Formula & Theory & Remark & Work of separation [J/m²] \\
\hline
Σ19 (116)[1-10] symmetric tilt grain boundary in fcc Cu & RPBE & not checked against measurements; a lower structure may exist; the work of separation may be too high; may not be converged; the cut leaves faces that lie above the crystal's plain ones; may depend on the cell's size & 2.17 \\